fluorinated (0001)-oriented alpha-phase Al2O3, fluorine areal density 15.3×10¹⁴ cm⁻², reaction Al* + 3 F* + 2 HCl(g) → Al vacancy + AlFCl2(g) + 2 HF(g) at a top Al atom (originally bonded to 3 O and 3 F), 1.37 nm² cell
functional: rev-vdW-DF2//r2SCAN+rVV10
remark: r2SCAN+rVV10 missed its lab check on which materials etch
overall reaction energy per atom removed: 4.48 eV